* Q³ α-cristobalite SiO2(101) surface (4.9 SiOH nm⁻²), band of the C-C stretch of CH2 bonded to two C (mixed with the bend of CH bonded to two C and Ir; 2 modes per cell) at the reacting site after the step O-H* + Ir(MeCp)(chd) → O-Ir(chd)* + MeCpH (chd = 1,3-cyclohexadiene), simulation cell of 1.6 nm²: rev-vdW-DF2 (remark: such values missed their lab check in r2SCAN+rVV10; the product may have lower forms) harmonic vibrational frequency (intensity-weighted average) 853 cm⁻¹
* zinc-blende ZnSe (F-43m), P on Se's site, charge -1, Td symmetry, local vibrational mode: the only one, 3-fold degenerate: RPBE at r²SCAN's lattice harmonic vibrational frequency (64-site supercell, single k-point) 374 cm⁻¹
* adsorbate-free Ge(100) with tilted dimers in a p(2×2) arrangement, band of the rock of CH3 bonded to Si (mixed with the antisymmetric Si-C stretch of CH3 bonded to Si; the 3rd highest in wavenumber of 3 such; 2 modes per cell) at the reacting site after the step SiMe3(NMe2) → SiMe3* + NMe2*, simulation cell of 1.3 nm²: rev-vdW-DF2 (remark: the product may have lower forms) harmonic vibrational frequency (intensity-weighted average) 672 cm⁻¹
* AlN(10-10), with one OH on each top Al and one H on each top N, band of the bend of OH bonded to Al (mixed with the Al-O stretch of OH bonded to Al; 3 modes per cell) at the reacting site before the step O-H* + Hf(NMe2)4 → O-Hf(NMe2)3* + HNMe2, 0.9 nm² cell: GGA-PBEsol harmonic vibrational frequency (intensity-weighted average) 834 cm⁻¹